DFT results

r²SCAN run on B2CaCo2 (I4/mmm) finished: solar-weighted absorptance of a planar surface = 53 %, localized surface plasmon resonance quality factor −ε_1/ε_2 at 633 nm = 0.00, reflectance at 633 nm = 44 %, reflectance contrast between polarisations at 633 nm = 19 points, ratio of the two largest principal plasma energies (smaller/larger) = 1
Boltzmann equation in PET-MAD (on a structure that the potential relaxed and DFT didn't) run on lanthanum fluoride selenide (P6_3/mmc), temperature: 300 finished: phonon mean-free-path at a normalised accumulated thermal conductivity of 0.5 at 300 K (Peierls–Boltzmann equation, ML interatomic potential) = 13.3 nm
r²SCAN run on F6MgRa2 (Fm-3m) finished: total magnetic moment per atom = 0.0 μB per atom
optB86b-vdW run on BrH2NSn (Immm) finished: total magnetic moment per atom = 0.0 μB per atom